Calculated properties

r2SCAN+rVV10 gives hexagonal TaB2 (10-12)/cubic PbTiO3 (100) a shortest interfacial contact distance of 1.98 Å and an interface dipole of 0.03 eV.